Computed values

At the r2SCAN+U, with HSE06's ε∞ level, ZrV2O6 in Cm shows a highest Γ-point phonon frequency including LO–TO splitting of 941 cm⁻¹.